formula, space group, functional, remark, E_form [eV/atom]
Li5BrI4, I4/mmm, mBEEF, doubtful: it includes the strain energy of another functional's geometry, -1.45
Si4Ge3Sn, Cm, DFT-PBEsol, -, 0.15
Ba2Ni2SnSbGe4, Amm2, r²SCAN+rVV10, -, -0.48
Hg4SSe2Te, I-42m, r²SCAN+SOC, doubtful: it includes the strain energy of another functional's geometry, -0.25
ZrTa2TiSi2, Cm, r²SCAN+SOC, -, -0.67
Ba2Cd3AuGe4, C222, DFT (LDA), -, -0.46
Ce2NBi, P4/nmm, hybrid DFT (HSE06), -, -1.61
Ga3Al2Bi5, I-4m2, r²SCAN+SOC, -, 0.02